r2SCAN+rVV10 run on (101) surface of α-cristobalite SiO2 with 4.9 Q³ silanols/nm², band of the O-H stretch of weakly hydrogen-bonded OH bonded to Si (the higher in wavenumber of 2 such; 2 modes per cell) at the reacting site before the step O-SiMe3* + MoO2Cl2 → O-MoO2Cl* + SiMe3Cl (earlier: SiMe3(NMe2) binds at O-H and loses NMe2 as HNMe2), 1.6 nm² supercell finished: bond length averaged over the stretching bonds = 0.965 Å, k_∥ (Cartesian, interatomic, along the bond) = 48.6 eV/Å², d_HB(H···O) = 2.42 Å